Computed values

An O atom (bonded to 1 In and 3 Ga; 3.17 Å from the defect) at an O vacancy (charge 0; the missing O was bonded to 3 In and 1 Ga; nearest metals Ga at 1.7 Å, In at 2.0 Å, In at 2.5 Å, In at 2.7 Å and In at 3.2 Å) in amorphous InGaO_x (In/Ga = 1/1) was studied in HSE06 on r²SCAN geometries (remark: such values missed their lab check; a learned potential made the glass; it may ionize in a larger cell), where its ¹⁷O quadrupolar coupling constant C_Q equals -2.75 MHz.
An O atom (bonded to 2 In and 2 Ga; to 1 In, 2 Ga and 1 Zn without the defect; 3.91 Å from the defect) at interstitial H (charge +1; as a hydroxyl; nearest metals In at 2.3 Å, Zn at 2.4 Å, Zn at 2.4 Å, Ga at 2.7 Å and In at 2.8 Å) in InGaZnO$_{4}$ (amorphous, quench rate = 3 K/ps) was studied in DFT (r2SCAN) (remark: such values missed their lab check; a learned potential made the glass; includes a lasting rearrangement of the glass), where its ¹⁷O quadrupolar coupling constant C_Q equals -4.63 MHz and its electric field gradient asymmetry parameter equals 0.87.